Simulation summary

PBE run on AgAsO₃ in C2/c, monoclinic finished: average distance d_avg from Ag to the 2 nearest atoms = 2.238 angstrom
PBE run on AgCuO in Cmme, orthorhombic finished: average distance d_avg from Ag to the 2 nearest atoms = 2.152 angstrom
PBEsol run on AgAu₃Cs₄O₄ in Fmm2, orthorhombic finished: average distance d_avg from Ag to the 2 nearest atoms = 2.050 angstrom